With r²SCAN+rVV10, we obtain for the reaction SiHCl(g) → SiHCl* (addition to dangling bonds; one Si atom bonds to the bare site) at a bare C atom on 4H-SiC(000-1) with all other sites capped by H (H* on an C next to the site, 0.98 nm² cell) a d_Si-C (new bond, final state) of 1.85 Å.